Simulation summary

reaction Mo(C6H6)2* + O* → Mo(cyclo[CCHCHCHCHCH])(C6H6)* + OH* on Mo(110) precovered with 9.1 O per nm², surface cell area 1.75 nm² | harmonic transition-state theory on r2SCAN+rVV10//rev-vdW-DF2 (remark: the same calculation in rev-vdW-DF2 missed its lab check on clean surfaces' barriers; the barrier may be far too high, as the path may not begin at the reactant's lowest pose; may be too fast, as any rise to the separated fragments isn't counted) | log10 of the site-normalized forward rate constant in s⁻¹ at unit coverages, 200 °C -8.3 | log10 of the site-normalized forward rate constant in s⁻¹ at unit coverages, 300 °C -4.6 | log10 of the site-normalized forward rate constant in s⁻¹ at unit coverages, 400 °C -2.0
conversion of adsorbed CH₃C(CH)O and adsorbed oxygen into adsorbed CH₃C(C)O and adsorbed OH on Ru(101̄5) | harmonic transition-state theory on r2SCAN+rVV10//rev-vdW-DF2 (remark: the same calculation in rev-vdW-DF2 missed its lab check on barriers) | log10 of the site-normalized forward rate constant in s⁻¹ at unit coverages, 200 °C -0.2 | log10 of the site-normalized forward rate constant in s⁻¹ at unit coverages, 300 °C 2.2 | log10 of the site-normalized forward rate constant in s⁻¹ at unit coverages, 400 °C 3.8 | log10 of the reverse rate constant in s⁻¹ at 300 °C, per site at unit coverages -2.5